Simulation summary

Compound & Symmetry & Case & Theory & Remark & Result \\
\hline
RhPdZnAl & P4mm, tetragonal & Ag(Rh), 1 out of 8 & DFT-r2SCAN & doubtful: the cell may not be fully relaxed & density of states within about 0.4 eV of the Fermi level 0.347 states/eV per atom \\
Ca3Cu2O5 & Immm, orthorhombic & - & DFT-PBEsol & - & density of states within about 0.4 eV of the Fermi level 0.191 states/eV per atom \\
InGa2 & Fd-3m, cubic & Sn(Ga), 1 out of 16 & vdW-DF3-opt2 & doubtful & density of states within about 0.4 eV of the Fermi level 0.436 states/eV per atom \\
Mg3Pt4Cd & Fmmm, orthorhombic & - & BLYP & - & density of states within about 0.4 eV of the Fermi level 0.232 states/eV per atom \\
ScNi2P2 & P-3m1, trigonal & Zr(Sc), 1 out of 6 & DFT-HSE06 & - & density of states within about 0.4 eV of the Fermi level 0.512 states/eV per atom \\
Co7PdMn4Ga4 & Fd-3m, cubic & far configuration & optB88-vdW & - & density of states within about 0.4 eV of the Fermi level 0.579 states/eV per atom; spin polarisation near the Fermi level 54.46 %; net spin moment of the cell 34.39 μB; largest spin moment on one atom 2.937 μB \\
Bi2In2Sb2Te9 & C2/m & - & DFT (LDA) & - & density of states within about 0.4 eV of the Fermi level 0.227 states/eV per atom \\
BaNb4O6 & P4/mmm, tetragonal & Pb(Nb) (5-fold site), Pb doping level: 12.5% & r²SCAN-L & - & density of states within about 0.4 eV of the Fermi level 0.233 states/eV per atom \\
CaAu2Al & Pnma, orthorhombic & - & HISS & - & density of states within about 0.4 eV of the Fermi level 0.262 states/eV per atom \\
NbTeSe & Cm & - & rVV10 & - & density of states within about 0.4 eV of the Fermi level 0.798 states/eV per atom; energy of mixing from NbSe2 and NbTe2 in the R3m structure 7.139 meV/atom \\
TiPtCu2 & P21/m, monoclinic & - & DFT-PBEsol & doubtful: the average over energy may be far from the value at the Fermi level itself, and can even change the other way & density of states within about 0.4 eV of the Fermi level 0.566 states/eV per atom \\
Ba3SrMg8 & P3m1 & La substituting for Ba (next to 3 Ba, 12 Mg and 1 Sr), 1 in 9 & DFT-HSE06 & - & density of states within about 0.4 eV of the Fermi level 0.690 states/eV per atom \\